{"compound": "reaction SiH3OCH3* → SiH2OCH3* + H* on Si-terminated ZrSi2(021) (axes c < a < b)", "method": "harmonic transition-state theory on optB88-vdW//rev-vdW-DF2", "remark": "the same calculation in rev-vdW-DF2 missed its lab check on barriers", "decadic logarithm of the forward rate coefficient in s⁻¹ at 200 °C": 11.6, "decadic logarithm of the forward rate coefficient in s⁻¹ at 300 °C": 12.0, "decadic logarithm of the forward rate coefficient in s⁻¹ at 400 °C": 12.3, "log10 kb (s⁻¹ per site, unit coverages) at 300 °C": 0.9, "log10 of the reactive sticking probability at 300 °C": -0.2}
{"compound": "hexagonal La2O3", "space_group": "P-3m1", "system": "N on O's site next to Si on La's site, charge -1, spin 1/2, on the O site with 4 La at a mean 2.39 Å, about C1 symmetry, nucleus: La with 7 O at 2.32 to 2.79 Å, 3.86 Å from the atom with the most spin", "method": "DD-PBE0 on HSE06 geometries", "remark": "this charge is never the stable one; the cell is far too small for this state; the isotropic part lacks core polarization", "¹³⁹La isotropic hyperfine coupling constant [MHz]": 22.5, "anisotropic ¹³⁹La hyperfine coupling constant b (A∥ = a + 2b) [MHz]": -0.35}